compound; space group; functional; result
BiOS; #2; r2SCAN+rVV10; theoretical band gap 0.57 eV
MnAl2VSe5; #156; r²SCAN; "density 4.43 g/cm³; cohesive energy 4.08 eV/atom"
Mn3Ni2N; #213; r²SCAN; "density 7.45 g/cm³; energy above competing phases 98 meV/atom; cohesive energy 4.27 eV/atom; states at Fermi level 0.51 per eV per atom"
Rb4CuPdS4; C2/m; r2SCAN+rVV10; volume 25.7 Å³/atom